Calculated properties

With r2SCAN, we obtain for orthorhombic Co4NiPt4 (space group Cmcm, orthorhombic) a volumetric mass density of 15.11 g/cm3, an energy above the lowest-energy combination of other phases of 74 meV per atom, an E_coh of 5.20 eV atom⁻¹ and a DOS at the Fermi level of 0.76 per eV per atom.

Calculations on trigonal V6MoTc2 (space group P-3m1, trigonal) with r2SCAN yield a volumetric mass density of 8.12 g/cm3, an energy above the lowest-energy combination of other phases of 13 meV per atom, an E_coh of 5.42 eV atom⁻¹ and a DOS at the Fermi level of 0.73 per eV per atom.